First-principles data

At the r²SCAN level, Pt12Mn3Si (P4/mmm) shows a nearest-neighbour Pt–Pt distance of 2.72 angstrom, a nearest-neighbour bond length d(Pt–Si) of 2.72 angstrom and a nearest-neighbour bond length d(Mn–Pt) of 2.75 angstrom.

At the r²SCAN level, PuPaCdO6 (P42nm) shows a nearest-neighbour bond length d(Pu–O) of 2.13 angstrom, a nearest-neighbour bond length d(Pa–O) of 2.16 angstrom and a nearest-neighbour bond length d(Cd–O) of 2.29 angstrom.

According to r²SCAN, TiZr2S4 (C2/m) has a nearest-neighbour bond length d(Ti–S) of 2.49 angstrom and a nearest-neighbour bond length d(Zr–S) of 2.56 angstrom.

At the r²SCAN+rVV10 level, C17H11ClO2 (P21) shows a nearest-neighbour bond length d(C–H) of 1.08 angstrom, a nearest-neighbour bond length d(C–O) of 1.22 angstrom, a nearest-neighbour C–C distance of 1.34 angstrom and a nearest-neighbour bond length d(C–Cl) of 1.73 angstrom.

At the r²SCAN level, ordered BaMg2Ge0.5Si1.5 (P-4m2) shows a nearest-neighbour bond length d(Mg–Si) of 2.67 angstrom, a nearest-neighbour bond length d(Mg–Ge) of 2.75 angstrom and a nearest-neighbour bond length d(Ba–Mg) of 3.53 angstrom.

At the r²SCAN+rVV10 level, Cs4Ce3YSe8 (R-3m) shows a nearest-neighbour bond length d(Y–Se) of 2.92 angstrom, a nearest-neighbour bond length d(Ce–Se) of 2.98 angstrom and a nearest-neighbour bond length d(Cs–Se) of 3.58 angstrom.

At the r²SCAN level, Rh5TaZr6 (Immm) shows a nearest-neighbour bond length d(Zr–Rh) of 2.82 angstrom and a nearest-neighbour bond length d(Zr–Ta) of 2.87 angstrom.

At the r²SCAN level, Hf2RuPt5 (Pbam) shows a nearest-neighbour bond length d(Hf–Pt) of 2.77 angstrom, a nearest-neighbour bond length d(Hf–Ru) of 2.77 angstrom and a nearest-neighbour Pt–Pt distance of 2.80 angstrom.